formula, space group, case, method, remark, result
MgGaAlSe3Te, "P1, triclinic", "neutral Ga-on-Al antisite defect (Ga(Al)), 35-atom simulation cell, with respect to the elemental phases", HSE06, doubtful: it includes the strain energy of another functional's geometry, formation energy 0.67 eV
TiAu2Zn2(110), "Cmcm, orthorhombic", thickness t = 8.2 Å, r²SCAN, -, density of states within about 0.2 eV of the Fermi level 0.663 states/eV per atom
Mg3CdZn3O7, Cm, "neutral Zn vacancy (site 3 of 3), 28-atom cell", LDA, -, net spin moment of the cell 2 μB; largest spin moment on one atom 0.431 μB
TiBiSe2, P-6m2, -, HSE06, -, magnetic moment 0.22 μB per atom
YGa3, R-3m, "(10-11) surface, 10.4 Å film", r²SCAN, -, work function 3.59 eV
W3MoN4, "Pmn21, orthorhombic", -, HISS, -, density of states within about 0.4 eV of the Fermi level 0.414 states/eV per atom
V5B2P, "I4/mcm, tetragonal", "neutral P vacancy (Vac(P)), 32 atoms/cell", HSE12s, -, density of states within about 0.4 eV of the Fermi level 0.336 states/eV per atom
Mn2ZnC, P63/mmc, "neutral Mn-on-Zn antisite, 32-atom cell", rev-vdW-DF2, -, density of states within about 0.4 eV of the Fermi level 0.704 states/eV per atom; spin polarisation near the Fermi level -8.49 %; net spin moment of the cell 36.66 μB; largest spin moment on one atom 3.612 μB
TaNb4Si3(101), "I4/mcm, tetragonal", thickness t = 9.0 Å, r²SCAN, -, mean distance to the nearest neighbour 2.609 Å; distance between the film's outermost nuclei 7.767 Å; shortest distance between two atoms 2.551 Å
SrLa7(010), "Immm, orthorhombic", thickness t = 11.4 Å, PBEsol, -, work function 2.98 eV
LaAgOSe(100), "P4/nmm, tetragonal", thickness t = 10.2 Å, TASK, -, ionization energy 3.42 eV
Ca4Mg, "I4/m, tetragonal", "neutral Mg vacancy (V(Mg)), 25 atoms/cell", HSE06, -, density of states within about 0.4 eV of the Fermi level 0.881 states/eV per atom
Ga3AlNP3, "Pmm2, orthorhombic", "Si substituting for Ga (Si(Ga)) (site 3 of 3), 1-in-12 replacement", r²SCAN, -, lattice constant a 3.695 Å; lattice constant b 3.698 Å; lattice constant c 10.40 Å; mean distance from the doped site to its 4 nearest neighbours 2.255 Å; change in volume per atom -0.192 %
Mo2SeTe3, C2/m, "sheet, 1 layer", rev-vdW-DF2, doubtful, electron affinity 3.85 eV
CuAg3Ga2Al2Te8, "C2, monoclinic", -, HSE06, -, energy of mixing from Cu2GaAlTe4 and Ag2GaAlTe4 in the I-42m structure 4.922 meV/atom
Fe2Co3Pt5, P4/mmm, "(110) surface, 3.8 Å film", r²SCAN, -, surface energy 2.18 J/m²